First-principles data

crystal; space group; system; functional; remark; result; expt.
BaTa2O6; P-31m; La on Ba's site, in the growth that favours it most; r²SCAN with HSE06 band edges; -; "E_f(q = +1, EF = E_VBM) -3.42 eV; E_f(q = 0, EF = E_VBM) 1.17 eV; E_f(q = -1, EF = E_VBM) 6.22 eV"; -
Co3Ru; I4/mmm, no. 139; -; r²SCAN + SOC; -; "magnetocrystalline anisotropy constant -0.21 MJ/m³; MAE -0.016 meV per magnetic atom"; -
GaNb3(PO4)6; R3, no. 146; at 300 kelvin; r²SCAN; -; "κph 1.8 W/m-K; kL (no isotope scattering) 1.8 W/m-K; lattice thermal conductivity of a polycrystal with 100 nm grains 1.6 W/m-K; thermal diffusivity of the lattice 0.92 mm²/s; heat-capacity-weighted anharmonic linewidth (% of frequency) 2.7"; -
Ag2CdF6; P-1, no. 2; -; r²SCAN shifted to the HSE06 gap; -; "n∞ 1.81; electronic contribution to the dielectric constant 3.31; n(589 nm) 1.92; double refraction at long wavelengths 0.441; birefringence Δn at 589 nm 0.612; Abbe no. 6.0"; -
P4/nmm LaCuOS(001) on Fmmm Rb2P3(011); -; -; r²SCAN+rVV10; -; "work of separation W_sep 0.97 J m⁻²; interface dipole potential 2.55 eV"; -
SrPt2Ga2; I4/mmm, no. 139; -; r²SCAN; -; "principal component of the electric field gradient at the platinum site -12.5 ×10²¹ V/m²; Pt quadrupolar asymmetry parameter ηQ 0.00"; -
CaRuO4; I41/amd; -; r²SCAN + SOC; -; "orbital magnetic moment of ruthenium with spins along c -0.059 μB; orbital magnetic moment of oxygen with spins along c 0.005 μB; orbital moment of Ru for a-axis magnetisation -0.043 μB; orbital moment of O for a-axis magnetisation 0.005 μB"; -
6H SiC (0001)B on top of MgPSe3 (0001) (R-3); -; -; r²SCAN+rVV10; -; "work of separation W_sep 0.43 J m⁻²; shortest film–substrate distance 2.54 angstrom; interface dipole potential 0.81 eV"; -
molybdenum sulfide selenide; P-3m1, no. 164; -; HSE06 + SOC; -; intrinsic conductivity per unit relaxation time (σ/τ) at T = 600 K 4.4e-05 ×10¹⁸ per Ω m s; -
Mg2NF; I41/amd; F on N's site, in the growth that favours it most; r²SCAN with HSE06 band edges; further charges may be stable; formation energy (EF = Eg/2) 0.75 eV; -
TbBS3; Pna21; -; r²SCAN; -; "root-mean-square displacement of sulfur atoms along a at 298 K 0.099 angstrom; b-axis RMS displacement of S at 298 K 0.101 angstrom; u_rms,∥c(S, 298 K) 0.092 angstrom"; -
Sn2As2Te5; P-3m1, no. 164; electrons; r²SCAN + SOC; The undoped crystal's own electrons and holes change the coefficient by 10 μV/K or more up to 10¹⁹ per cm³ at 300 K, up to 10²⁰ at 600 K and up to 10²⁰ at 900 K, and the second set's often at heavier doping and lower temperature too. Those values, of which some even have their sign reversed, hang on the gap, and on giving electrons and holes the same relaxation time. r2SCAN usually makes a gap too narrow; "peak τ-scaled power factor σS²/τ at room temperature 22 ×10¹⁰ W/(m K² s); peak τ-scaled power factor σS²/τ at 600 K 77 ×10¹⁰ W/(m K² s); peak τ-scaled power factor σS²/τ at 900 K 130 ×10¹⁰ W/(m K² s)"; -
RhPdPtSb; P4/nmm; -; r²SCAN; -; "principal component of the electric field gradient at the platinum site 10.9 ×10²¹ V/m²; Pt quadrupolar asymmetry parameter ηQ 0.00"; -
Zr2Fe2Zn; Immm, no. 71; -; r²SCAN + SOC; -; "orbital moment of Zr for a-axis magnetisation 0.007 μB; orbital moment of Fe for a-axis magnetisation 0.044 μB; orbital magnetic moment of iron with spins along c 0.046 μB"; -
glassy O0.5714In0.1429Ga0.1429Zn0.1429; -; Cr_In, site-averaged; HSE; "this method missed its lab check; a learned potential made the glass"; EC − Et, vertical transition +3 → +2 0.96 eV; -
HgCd2SeS2; Cmc21, no. 36; -; r²SCAN+rVV10; -; "root-mean-square displacement of selenium atoms along a at 298 K 0.129 angstrom; b-axis RMS displacement of Se at 298 K 0.142 angstrom; u_rms,∥c(Se, 298 K) 0.148 angstrom; root-mean-square displacement of sulfur atoms along a at 298 K 0.133 angstrom; b-axis RMS displacement of S at 298 K 0.127 angstrom; u_rms,∥c(S, 298 K) 0.127 angstrom"; -
K2NiF4-type barium orthostannate; -; Ba_Sn, growth conditions giving the lowest defect formation energy; r²SCAN with HSE06 band edges; -; "E_f(q = -1, EF = E_VBM) 5.28 eV; E_f(q = -2, EF = E_VBM) 7.61 eV"; -
PbZrO3 (011) (Pbam)/GeO2 (10-10) (P3121) heterojunction; -; -; r²SCAN+rVV10 with HSE06 band edges; -; "Ev(PbZrO3) - Ev(GeO2) 2.02 eV; Ec(PbZrO3) - Ec(GeO2) 0.05 eV"; -
antiperovskite Yb3PbO; -; holes; HSE06 + SOC; -; "thermoelectric power at room temperature and a carrier density of 1e+18 cm⁻³ 122 μV K⁻¹; thermoelectric power at room temperature and a carrier density of 1e+19 cm⁻³ 244 μV K⁻¹; thermoelectric power at room temperature and a carrier density of 1e+20 cm⁻³ 85 μV K⁻¹; thermoelectric power at room temperature and a carrier density of 1e+21 cm⁻³ 10 μV K⁻¹"; -
Cu2CdSnTe2S2; Fmm2; -; HSE06 + SOC; -; "intrinsic electrical conductivity in the c direction divided by the relaxation time at room temperature 3.6e-05 ×10¹⁸ per Ω m s; intrinsic electrical conductivity in the c direction divided by the relaxation time at 600 K 0.017 ×10¹⁸ per Ω m s; intrinsic electrical conductivity in the c direction divided by the relaxation time at 900 K 0.18 ×10¹⁸ per Ω m s"; -
In2AlN3; Cmc21, no. 36; Eu_In, in equilibrium with the competing phases the host would decompose into; r²SCAN with HSE06 band edges; further charges may be stable; E_f(q = 0, EF = E_VBM) 1.01 eV; -
NbNiB2; Pnma, no. 62; electrons; r²SCAN + SOC; The undoped crystal's own electrons and holes change the coefficient by 10 μV/K or more up to 10²¹ per cm³ at 300 K, up to 10²¹ at 600 K and up to 10²¹ at 900 K, and the second set's often at heavier doping and lower temperature too. Those values hang on the overlap, and on giving electrons and holes the same relaxation time. r2SCAN can close a real gap; "thermoelectric power at room temperature and a carrier density of 1e+20 cm⁻³ -2 μV K⁻¹; thermoelectric power at room temperature and a carrier density of 1e+21 cm⁻³ -5 μV K⁻¹"; -
lanthanum oxynitrate; Pcca, no. 54; holes; HSE06 + SOC; -; "thermoelectric power at 900 K and a carrier density of 1e+18 cm⁻³ 848 μV K⁻¹; thermoelectric power at 900 K and a carrier density of 1e+19 cm⁻³ 649 μV K⁻¹; thermoelectric power at 900 K and a carrier density of 1e+20 cm⁻³ 451 μV K⁻¹; thermoelectric power at 900 K and a carrier density of 1e+21 cm⁻³ 251 μV K⁻¹"; -
MgAl10O16; R3m, no. 160; -; r²SCAN; -; "refractive index n⊥ for polarisation normal to c 1.733; refractive index for polarisation parallel to the c-axis 1.721"; MgAl10O16 (spinel, Fd-3m): refractive index 1.729 (at 589 nm, synthetic)
HfRh2IrB; P4/mmm, no. 123; 193Ir Mössbauer spectrum; r²SCAN; -; "quadrupolar splitting for Ir -2.72 mm/s; principal component of the electric field gradient at the iridium site -17.6 ×10²¹ V/m²; Ir quadrupolar asymmetry parameter ηQ 0.00"; -
Mg2Ge3O8; C2/m, no. 12; Fe_Mg; r²SCAN with HSE06 band edges; -; trap level Et − Ev (2+/+) 0.85 eV; -
ZnBeTe2; I-42d, no. 122; electrons; HSE06 + SOC; -; "thermoelectric power at room temperature and a carrier density of 1e+18 cm⁻³ -450 μV K⁻¹; thermoelectric power at room temperature and a carrier density of 1e+19 cm⁻³ -257 μV K⁻¹; thermoelectric power at room temperature and a carrier density of 1e+20 cm⁻³ -108 μV K⁻¹; thermoelectric power at room temperature and a carrier density of 1e+21 cm⁻³ -52 μV K⁻¹"; -
RhPd2Pt8; C2/m, no. 12; -; r²SCAN + SOC; -; "orbital moment of Rh with magnetisation in the [0.14 0 1] direction -0.003 μB; orbital moment of Pd with magnetisation in the [0.14 0 1] direction -0.007 μB; orbital moment of Rh with magnetisation in the [1 0 −0.14] direction 0.001 μB; orbital moment of Pd with magnetisation in the [1 0 −0.14] direction -0.005 μB"; -
CuNbO3; C2/m, no. 12; Ti_Nb, 4h position, fractional coordinates 0, 0.2, 0.5; r²SCAN with HSE06 band edges; further charges may be stable; trap level Et − Ev (0/-) 0.49 eV; -
Rb4NpO6; R-3c, no. 167; -; r²SCAN; -; "shortest Np–O bond length 1.99 angstrom; shortest Rb–O bond length 2.78 angstrom"; -
Ca4SiN4; P21/c, no. 14; holes; HSE06 + SOC; -; "peak τ-scaled power factor σS²/τ at room temperature 7.2 ×10¹⁰ W/(m K² s); peak τ-scaled power factor σS²/τ at 600 K 9.5 ×10¹⁰ W/(m K² s); peak τ-scaled power factor σS²/τ at 900 K 10 ×10¹⁰ W/(m K² s)"; -
AuSbO3; C2/m, no. 12; Au_Sb; r²SCAN with HSE06 band edges; The perfect crystal gains by a distortion that a defect or a carrier set off in another calculation, so it is probably unstable at 0 K, and these numbers are for the undistorted form; trap depth Ec − Et (0/-) 0.10 eV; -